Crystal  Symmetry  System  Method  Remark  ¹⁹F isotropic hfc constant [MHz]  ¹⁹F axial hyperfine parameter (A∥ − a_iso)/2 [MHz]  Voronoi atomic spin population ρ [electrons]
alpha-quartz SiO2  P3221  F on O's site next to interstitial F, charge -1, spin 1/2, about C1 symmetry, nucleus: F with 1 Si at 1.67 Å, part of the defect, 2.8 Å from the atom with the most spin  DD-PBE0 on HSE06 geometries  this charge is never the stable one  222  65.2  0.058